Crystal & Case & Method & Remark & Result \\
\hline
the reaction Ir(cyclo[C(CH2)CHCHCHCH])(cod)* → Ir(cod)* + cyclo[C(CH2)CHCHCHCH]* on Ir(211) & cod: 1,5-cyclooctadiene & harmonic transition-state theory on RPBE//rev-vdW-DF2 & an adsorbate's ring lies on the surface, and has nearly left its metal & 200 °C forward rate constant, log10(k/s⁻¹) 10.9; 300 °C forward rate constant, log10(k/s⁻¹) 11.3; 400 °C forward rate constant, log10(k/s⁻¹) 11.6 \\
the reaction AlClI3* → AlClI2* + I* on Al/Cu-terminated θ-CuAl2(101) & - & harmonic transition-state theory on optB88-vdW//rev-vdW-DF2 & the same calculation in rev-vdW-DF2 missed its lab check on barriers & 200 °C forward rate constant, log10(k/s⁻¹) 8.9; 300 °C forward rate constant, log10(k/s⁻¹) 9.5; 400 °C forward rate constant, log10(k/s⁻¹) 9.9; base-10 logarithm of the per-site reverse rate constant in s⁻¹ at 300 °C and unit coverages 2.4 \\